Crystal  System  Method  Remark  Energy of the transition state less that on the clean surface, both relative to the gas [eV]
the reaction Ni(iPr-dad)2* → Ni(iPr-dad)* + iPr-dad* on Ni/Si-terminated NiSi(111) precovered with 2.6 Si per nm²  1.54 nm² cell, iPr-dad: 1,4-diisopropyl-1,4-diazabutadiene  RPBE//rev-vdW-DF2  the saddle has no imaginary mode on a rigid slab; the surface itself rearranges; the clean surface's value is doubtful; DFT didn't follow the whole path; it binds differently on the clean surface  0.06